First-principles data

- LaNi2In [Pmma], r2SCAN structure, axes b < a < c: r2SCAN + spin-orbit coupling + Boltzmann transport with a constant mean free path (remark: not checked against measurements) transverse orbital magnetoresistance ratio averaged over three axes for field times mean free path of 100 T nm 2.3 %, transverse orbital magnetoresistance ratio averaged over three axes for field times mean free path of 1000 T nm 56 %, orbital contribution to the longitudinal magnetoresistance at Bλ = 100 T nm, averaged over x, y and z 0.91 %, orbital contribution to the longitudinal magnetoresistance at Bλ = 1000 T nm, averaged over x, y and z 17 %
- Sr3Li4Sb4 [Immm], crystal structure from r²SCAN, cell edges a, b, c in order of increasing length: r2SCAN + spin-orbit coupling + Boltzmann transport with a constant mean free path (remark: not checked against measurements; without dispersion, so weakly bound layers or chains may lie too far apart) transverse orbital magnetoresistance ratio averaged over three axes for field times mean free path of 100 T nm 2.6 %, transverse orbital magnetoresistance ratio averaged over three axes for field times mean free path of 1000 T nm 120 %, orbital contribution to the longitudinal magnetoresistance at Bλ = 100 T nm, averaged over x, y and z 0.47 %, orbital contribution to the longitudinal magnetoresistance at Bλ = 1000 T nm, averaged over x, y and z 5.9 %
- Pt2SrAs2 [P21/c], r²SCAN geometry, b < c < a setting: r2SCAN + Boltzmann transport with a constant mean free path (remark: not checked against measurements) transverse orbital magnetoresistance ratio averaged over three axes for field times mean free path of 100 T nm 5.4 %, transverse orbital magnetoresistance ratio averaged over three axes for field times mean free path of 1000 T nm 100 %, orbital contribution to the longitudinal magnetoresistance at Bλ = 100 T nm, averaged over x, y and z 2.9 %, orbital contribution to the longitudinal magnetoresistance at Bλ = 1000 T nm, averaged over x, y and z 37 %
- AlPtY [Pnma], r²SCAN meta-GGA geometry, axes labelled c, a, b from longest to shortest: r2SCAN + spin-orbit coupling + Boltzmann transport with a constant mean free path (remark: not checked against measurements) transverse orbital magnetoresistance ratio averaged over three axes for field times mean free path of 100 T nm 2.3 %, transverse orbital magnetoresistance ratio averaged over three axes for field times mean free path of 1000 T nm 53 %, orbital contribution to the longitudinal magnetoresistance at Bλ = 100 T nm, averaged over x, y and z 0.65 %, orbital contribution to the longitudinal magnetoresistance at Bλ = 1000 T nm, averaged over x, y and z 12 %
- CaPd2Si2 [I4/mmm], r2SCAN structure: PBEsol + Boltzmann transport with a constant mean free path (remark: not checked against measurements) transverse orbital magnetoresistance ratio averaged over three axes for field times mean free path of 100 T nm 1.3 %, transverse orbital magnetoresistance ratio averaged over three axes for field times mean free path of 1000 T nm 34 %, orbital contribution to the longitudinal magnetoresistance at Bλ = 100 T nm, averaged over x, y and z 0.73 %, orbital contribution to the longitudinal magnetoresistance at Bλ = 1000 T nm, averaged over x, y and z 19 %
- Au2PbP2 [Cmcm], r2SCAN structure, axes a < c < b: LAK + Boltzmann transport with a constant mean free path (remark: not checked against measurements) transverse orbital magnetoresistance ratio averaged over three axes for field times mean free path of 100 T nm 1.7 %, transverse orbital magnetoresistance ratio averaged over three axes for field times mean free path of 1000 T nm 38 %, orbital contribution to the longitudinal magnetoresistance at Bλ = 100 T nm, averaged over x, y and z 0.69 %, orbital contribution to the longitudinal magnetoresistance at Bλ = 1000 T nm, averaged over x, y and z 12 %
- LiRhAl2 [Fm-3m], r2SCAN structure: r2SCAN + spin-orbit coupling + Boltzmann transport with a constant mean free path (remark: not checked against measurements) transverse orbital magnetoresistance ratio averaged over three axes for field times mean free path of 100 T nm 0.32 %, transverse orbital magnetoresistance ratio averaged over three axes for field times mean free path of 1000 T nm 14 %, orbital contribution to the longitudinal magnetoresistance at Bλ = 100 T nm, averaged over x, y and z 0.21 %, orbital contribution to the longitudinal magnetoresistance at Bλ = 1000 T nm, averaged over x, y and z 9.5 %
- ZnPd5Se [P4/mmm], r²SCAN geometry: HSE06 + Boltzmann transport with a constant mean free path (remark: not checked against measurements) transverse orbital magnetoresistance ratio averaged over three axes for field times mean free path of 100 T nm 2.3 %, transverse orbital magnetoresistance ratio averaged over three axes for field times mean free path of 1000 T nm 59 %, orbital contribution to the longitudinal magnetoresistance at Bλ = 100 T nm, averaged over x, y and z 0.86 %, orbital contribution to the longitudinal magnetoresistance at Bλ = 1000 T nm, averaged over x, y and z 15 %
- BaPdSi [P213], r2SCAN structure: LAK + Boltzmann transport with a constant mean free path (remark: not checked against measurements) transverse orbital magnetoresistance ratio averaged over three axes for field times mean free path of 100 T nm 0.93 %, transverse orbital magnetoresistance ratio averaged over three axes for field times mean free path of 1000 T nm 50 %, orbital contribution to the longitudinal magnetoresistance at Bλ = 100 T nm, averaged over x, y and z 0.44 %, orbital contribution to the longitudinal magnetoresistance at Bλ = 1000 T nm, averaged over x, y and z 16 %
- Na2CdSn [P63/mmc], r2SCAN structure: r2SCAN + Boltzmann transport with a constant mean free path (remark: not checked against measurements; its Fermi surface is small, so slight doping could change this greatly) transverse orbital magnetoresistance ratio averaged over three axes for field times mean free path of 100 T nm 7.1 %, transverse orbital magnetoresistance ratio averaged over three axes for field times mean free path of 1000 T nm 190 %, orbital contribution to the longitudinal magnetoresistance at Bλ = 100 T nm, averaged over x, y and z 0.24 %, orbital contribution to the longitudinal magnetoresistance at Bλ = 1000 T nm, averaged over x, y and z 3.6 %
- CuZr2S4 [Fd-3m], r2SCAN structure: r2SCAN + spin-orbit coupling + Boltzmann transport with a constant mean free path (remark: not checked against measurements) transverse orbital magnetoresistance ratio averaged over three axes for field times mean free path of 100 T nm 0.49 %, transverse orbital magnetoresistance ratio averaged over three axes for field times mean free path of 1000 T nm 18 %, orbital contribution to the longitudinal magnetoresistance at Bλ = 100 T nm, averaged over x, y and z 0.046 %, orbital contribution to the longitudinal magnetoresistance at Bλ = 1000 T nm, averaged over x, y and z 1.2 %
- half-Heusler BiNiMg, r²SCAN geometry: r2SCAN + Boltzmann transport with a constant mean free path (remark: not checked against measurements) transverse orbital magnetoresistance ratio averaged over three axes for field times mean free path of 100 T nm 0.85 %, transverse orbital magnetoresistance ratio averaged over three axes for field times mean free path of 1000 T nm 21 %, orbital contribution to the longitudinal magnetoresistance at Bλ = 100 T nm, averaged over x, y and z 1.1 %, orbital contribution to the longitudinal magnetoresistance at Bλ = 1000 T nm, averaged over x, y and z 20 %
- ScPtGe [Pnma], r2SCAN structure, axes b < a < c: HSE06 + Boltzmann transport with a constant mean free path (remark: not checked against measurements) transverse orbital magnetoresistance ratio averaged over three axes for field times mean free path of 100 T nm 2.0 %, transverse orbital magnetoresistance ratio averaged over three axes for field times mean free path of 1000 T nm 40 %, orbital contribution to the longitudinal magnetoresistance at Bλ = 100 T nm, averaged over x, y and z 1.2 %, orbital contribution to the longitudinal magnetoresistance at Bλ = 1000 T nm, averaged over x, y and z 22 %
- Ni12P5 [I4/m], r²SCAN geometry: LAK + Boltzmann transport with a constant mean free path (remark: not checked against measurements) transverse orbital magnetoresistance ratio averaged over three axes for field times mean free path of 100 T nm 2.7 %, transverse orbital magnetoresistance ratio averaged over three axes for field times mean free path of 1000 T nm 62 %, orbital contribution to the longitudinal magnetoresistance at Bλ = 100 T nm, averaged over x, y and z 1.1 %, orbital contribution to the longitudinal magnetoresistance at Bλ = 1000 T nm, averaged over x, y and z 18 %
- GaZr [I41/amd], r²SCAN geometry: PBEsol + Boltzmann transport with a constant mean free path (remark: not checked against measurements) transverse orbital magnetoresistance ratio averaged over three axes for field times mean free path of 100 T nm 1.1 %, transverse orbital magnetoresistance ratio averaged over three axes for field times mean free path of 1000 T nm 43 %, orbital contribution to the longitudinal magnetoresistance at Bλ = 100 T nm, averaged over x, y and z 0.43 %, orbital contribution to the longitudinal magnetoresistance at Bλ = 1000 T nm, averaged over x, y and z 12 %
- GaSrGe [P63/mmc], r²SCAN geometry: LAK + Boltzmann transport with a constant mean free path (remark: not checked against measurements) transverse orbital magnetoresistance ratio averaged over three axes for field times mean free path of 100 T nm 0.67 %, transverse orbital magnetoresistance ratio averaged over three axes for field times mean free path of 1000 T nm 30 %, orbital contribution to the longitudinal magnetoresistance at Bλ = 100 T nm, averaged over x, y and z 0.26 %, orbital contribution to the longitudinal magnetoresistance at Bλ = 1000 T nm, averaged over x, y and z 11 %
- CdAu3 [Pm-3m], r²SCAN geometry: LAK + Boltzmann transport with a constant mean free path (remark: not checked against measurements) transverse orbital magnetoresistance ratio averaged over three axes for field times mean free path of 100 T nm 2.6 %, transverse orbital magnetoresistance ratio averaged over three axes for field times mean free path of 1000 T nm 43 %, orbital contribution to the longitudinal magnetoresistance at Bλ = 100 T nm, averaged over x, y and z 1.5 %, orbital contribution to the longitudinal magnetoresistance at Bλ = 1000 T nm, averaged over x, y and z 18 %
- Ir7Sc4Si6 [Im-3m], r²SCAN geometry: r2SCAN + Boltzmann transport with a constant mean free path (remark: not checked against measurements) transverse orbital magnetoresistance ratio averaged over three axes for field times mean free path of 100 T nm 0.81 %, transverse orbital magnetoresistance ratio averaged over three axes for field times mean free path of 1000 T nm 22 %, orbital contribution to the longitudinal magnetoresistance at Bλ = 100 T nm, averaged over x, y and z 0.45 %, orbital contribution to the longitudinal magnetoresistance at Bλ = 1000 T nm, averaged over x, y and z 13 %
- orthorhombic dinickel silicide, r²SCAN meta-GGA geometry, axes labelled c, a, b from longest to shortest: PBEsol + Boltzmann transport with a constant mean free path (remark: not checked against measurements) transverse orbital magnetoresistance ratio averaged over three axes for field times mean free path of 100 T nm 0.98 %, transverse orbital magnetoresistance ratio averaged over three axes for field times mean free path of 1000 T nm 23 %, orbital contribution to the longitudinal magnetoresistance at Bλ = 100 T nm, averaged over x, y and z 0.64 %, orbital contribution to the longitudinal magnetoresistance at Bλ = 1000 T nm, averaged over x, y and z 13 %
- SnNi2Li [Fm-3m], r²SCAN geometry: r2SCAN + spin-orbit coupling + Boltzmann transport with a constant mean free path (remark: not checked against measurements; the lattice has imaginary phonons at 295 K in one or more functionals) transverse orbital magnetoresistance ratio averaged over three axes for field times mean free path of 100 T nm 0.80 %, transverse orbital magnetoresistance ratio averaged over three axes for field times mean free path of 1000 T nm 21 %, orbital contribution to the longitudinal magnetoresistance at Bλ = 100 T nm, averaged over x, y and z 0.12 %, orbital contribution to the longitudinal magnetoresistance at Bλ = 1000 T nm, averaged over x, y and z 3.8 %
- RuLaGe3 [I4mm], r²SCAN geometry: HSE06 + Boltzmann transport with a constant mean free path (remark: not checked against measurements) transverse orbital magnetoresistance ratio averaged over three axes for field times mean free path of 100 T nm 0.48 %, transverse orbital magnetoresistance ratio averaged over three axes for field times mean free path of 1000 T nm 24 %, orbital contribution to the longitudinal magnetoresistance at Bλ = 100 T nm, averaged over x, y and z 0.16 %, orbital contribution to the longitudinal magnetoresistance at Bλ = 1000 T nm, averaged over x, y and z 6.9 %
- In5Hf2 [P4/mbm], r²SCAN geometry: HSE06 + Boltzmann transport with a constant mean free path (remark: not checked against measurements) transverse orbital magnetoresistance ratio averaged over three axes for field times mean free path of 100 T nm 3.5 %, transverse orbital magnetoresistance ratio averaged over three axes for field times mean free path of 1000 T nm 79 %, orbital contribution to the longitudinal magnetoresistance at Bλ = 100 T nm, averaged over x, y and z 2.5 %, orbital contribution to the longitudinal magnetoresistance at Bλ = 1000 T nm, averaged over x, y and z 39 %